DFT-PBE gives rhombohedral NaLiBi2O6 (R3, No. 146) a theoretical minimum direct energy gap of 0.746 eV.

rVV10 gives tetragonal ScInP2 (P4/mmm, No. 123) a cell volume per atom of 20.7 A^3/atom.